Simulation summary

Within r2SCAN+rVV10, a surface Cu atom (bonded to 9 Cu, and to I of the adsorbate; level with the adsorbate-free surface's top heavy atom; one of 11 alike) beside reacted GeI4 (split into GeI (on Cu) and 3 × I (on Cu)) on bare Cu(111) (coverage 1.14 per nm²) (remark: other products may be lower) is found to have a minimum Cu–Cu bond length of 2.48 Å, a largest bonded Cu–Cu distance of 2.55 Å and a Cu(surface)-I(adsorbate) bond distance of 2.71 Å.